Simulation summary

crystal  symmetry  case  method  remark  result
Pt2Te3  R-3m  -  r2SCAN  -  density of states within about 0.2 eV of the Fermi level 0.256 states/eV per atom
Al2CGa  P63/mmc  -  rMS-RPBEl  -  density of states within about 0.2 eV of the Fermi level 0.215 states/eV per atom
CoNi2PtW2  P4mm  -  HLE17  -  density of states within about 0.2 eV of the Fermi level 0.772 states/eV per atom; spin polarisation near the Fermi level -17.73 %; largest spin moment on one atom 1.700 μB
Al2Au5Ca2  P4/mmm  ε_biax = +0.5% in the (100) plane  r2SCAN  doubtful  density of states within about 0.2 eV of the Fermi level 0.416 states/eV per atom